First-principles data

| compound | method | result | observed |
|---|---|---|---|
| monazite-type SmPO4 | DFT (r2SCAN) | electronic permittivity 3.31; ionic permittivity 7.69; refractive index 1.82; birefringence 0.067; reflectance below the gap 0.084; electronic polarisability 7.40 Å³ per formula unit | - |
| powellite (CaMoO4) | hybrid DFT (HSE06) | electronic permittivity 3.57; refractive index 1.89; birefringence 0.003; reflectance below the gap 0.095; electronic polarisability 8.57 Å³ per formula unit | refractive index = 1.974 (powellite, tetragonal, at 589 nm), size of the birefringence = 0.011 (powellite, at 589 nm) |